Compound; Symmetry; Method; Result
Pb4TiO6; Cc; r2SCAN; "electron effective mass at 19° from the normal to the ab plane 0.70 mₑ; electron effective mass along a direction 19° from [100] 1.2 mₑ; electron effective mass along the b axis 2.3 mₑ"
NaBa₃Pu₂O₉; No. 8; r2SCAN; electron effective mass along the b axis 16 mₑ